Simulation summary

compound & space group & theory & area-weighted mean surface energy from the Wulff construction [J m-2] & largest {hkl} Wulff area fraction [%] & equilibrium crystal shape (ECS) flatness & elongation of the Wulff polyhedron & sphericity of the equilibrium crystal shape & formation energy of a 5-nanometer particle [eV atom⁻¹] \\
\hline
RbSbO3 & R-3 & r²SCAN+rVV10 & 0.51 & 41 & 2.12 & 1 & 0.85 & -1.727 \\